First-principles data

Cs3SbF6 in #146
functional: SevenNet-l3i5 (machine-learned potential)
E_form: -2.68 eV atom⁻¹

MgZn3Hg2S6 in #1
functional: DFT-r2SCAN
E_form: -0.85 eV atom⁻¹

platinum(II) fluoride in #205
functional: BEEF-vdW
E_form: -0.73 eV atom⁻¹

Ni2Cu4Al7Sn in Pm
functional: mBEEF
remark: doubtful: it includes the strain energy of another functional's geometry
E_form: -0.30 eV atom⁻¹

Sc2AsSb in P4/mmm
functional: DFT-PBEsol
E_form: -1.13 eV atom⁻¹

Ba2SrO3 in #12, C2/m order
functional: DFT-HSE06
E_form: -2.65 eV atom⁻¹

LaMnNP in P4/nmm, spins ferromagnetic
functional: DFT-HSE06
remark: doubtful
E_form: -0.97 eV atom⁻¹

pyrite-type tin(IV) oxide
functional: DFT-PBEsol
E_form: -1.67 eV atom⁻¹
experimental value: SnO2 (rutile, P42/mnm): formation enthalpy = -138.8 kcal/mol, or -2.006 eV/atom

Re3Pt12Co in #123
functional: DFT-PBEsol
E_form: 0.05 eV atom⁻¹

Cr6WSi in Pm-3
functional: RPA@r2SCAN
E_form: 0.02 eV atom⁻¹

ScMnTiSi2 in #12
functional: vdW-DF2
remark: doubtful: it includes the strain energy of another functional's geometry
E_form: -0.40 eV atom⁻¹

SrGa2P2 in P63/mmc
functional: DFT-r2SCAN
E_form: -0.78 eV atom⁻¹